Calculated properties

orthorhombic CsUTaO6 in Imma, No. 74
functional: r²SCAN shifted to the HSE06 gap + spin-orbit coupling
n(0): 2.00
optical dielectric constant: 4.01
refractive index at 589 nm: 2.06
double refraction at long wavelengths: 0.023
birefringence Δn at 589 nm: 0.026
Vd: 22

KBeVTe3 in P21/m
functional: r²SCAN+rVV10 shifted to the HSE06 gap
n(0): 3.20
optical dielectric constant: 10.2
refractive index at 589 nm: 3.10
double refraction at long wavelengths: 0.791
birefringence Δn at 589 nm: 0.186
E_onset (direct absorption, α = 1/μm): 0.64 eV

monoclinic Rb2Zn2Te2S in C2/m, No. 12
functional: r²SCAN+rVV10 shifted to the HSE06 gap
n(0): 2.30
optical dielectric constant: 5.31
refractive index at 589 nm: 2.48
double refraction at long wavelengths: 0.124
birefringence Δn at 589 nm: 0.197
E_onset (direct absorption, α = 1/μm): 2.70 eV

TeF6 in Pnma
functional: r²SCAN+rVV10 shifted to the HSE06 gap
n(0): 1.46
optical dielectric constant: 2.12
refractive index at 589 nm: 1.46
double refraction at long wavelengths: 0.000
birefringence Δn at 589 nm: 0.000
Vd: 82